First-principles data

r²SCAN+rVV10 run on monoclinic Mg1 N1 P1 S2 (space group P2₁/c) finished: D_calc = 2.46 g/cm^3, energy above the lowest-energy combination of other phases = 96 meV atom⁻¹, cohesive energy E_c = 4.14 eV atom⁻¹
r²SCAN+rVV10 run on monoclinic As3 Sc1 W1 (space group C2/m) finished: volume per atom = 20 A^3/atom
r²SCAN run on tetragonal Co8 In5 Rh2 Ti5 (space group I4/m) finished: volume per atom = 14 A^3/atom
r²SCAN run on layered LiTiO₂ (space group R-3m) finished: B_0 = 131 GPa
r²SCAN run on trigonal O2 Sc1 Zn1 (space group P3) finished: heat of formation = -2.7 eV atom⁻¹
r²SCAN run on Ag2Zn2O5 (space group P21/c) finished: volume per atom = 12 A^3/atom
r²SCAN run on hexagonal B32 C17 Ti17 W16 (space group P-6m2) finished: shear modulus μ = 268.7 GPa, Young's modulus = 626 GPa
r²SCAN run on (10-11) trigonal Al2 Mn6 Nb1 Ti3 surface (space group P3m1) finished: surface energy σ = 2.2 J/m²
r²SCAN run on rhombohedral La3 O13 Pa1 Th3 (space group R3m) finished: B_0 = 161 GPa
r²SCAN run on cubic Fe3 Mn1 (space group Fm-3m) finished: D_calc = 7.37 g/cm^3, energy above the lowest-energy combination of other phases = 119 meV atom⁻¹, cohesive energy E_c = 4.19 eV atom⁻¹, N(E_F) = 0.85 per eV per atom
r²SCAN run on monoclinic Mg1 Nb2 Ru1 Se6 (space group C2/m) finished: heat of formation = -0.9 eV atom⁻¹
r²SCAN run on Mn2Al5 (space group P63/mmc), (10-10) surface finished: surface energy σ = 1.6 J/m²
r²SCAN run on Sc4B3Bi (space group P3m1) finished: net magnetic moment μ = 0.0 μ_B/atom
r²SCAN run on (10-11) trigonal Co6 Cr1 Si2 Ti3 surface (space group P3m1) finished: surface energy σ = 2.5 J/m²
r²SCAN+rVV10 run on monoclinic Hf1 Sc1 Se5 Y1 (space group C2) finished: volume per atom = 26 A^3/atom
r²SCAN run on orthorhombic Fe1 Ir2 Mn3 (space group Amm2) finished: heat of formation = -0.3 eV atom⁻¹